With GGA-PBEsol, we obtain for C1 Ga1 Ge1 V1 [P3m1, no. 156] (remark: doubtful) a volume of 15.5 Å³/atom.